Task: estimate the r2SCAN+rVV10 result for RuS (ruthenium monosulfide) (P4/nmm).
Answer: exfoliation energy 27.5 meV/Å², exfoliation energy 103 meV per atom, monolayer DOS at EF 0.25 per eV per atom, work function W of the 2D sheet 4.82 eV and monolayer thickness excluding van der Waals radii 2.48 angstrom